{"compound": "bulk AlN (P63mc) in which antimony occupies 2.78% of the nitrogen positions (impurity density 1.3×10²¹ cm⁻³)", "system": "non-SOC calculation, ordered array of neutral impurities, host at its undoped r2SCAN lattice constants", "method": "TASK on r²SCAN geometries", "remark": "not checked against measurements", "shift on doping of the lowest level into which the valence band edge splits [eV]": -0.172, "spectral weight of the lowest level into which the valence band edge splits [%]": 84, "shift on doping of the second-lowest level into which the valence band edge splits [eV]": 1.501, "spectral weight of the second-lowest level into which the valence band edge splits [%]": 10}
{"compound": "one B atom on free-standing monolayer 1H-MoS2 with O in place of one S of the upper face", "system": "where it lands from below", "method": "RPBE-D3(0) on r²SCAN+rVV10 geometries", "remark": "bonds of the sheet break open", "net spin moment [μB]": 1}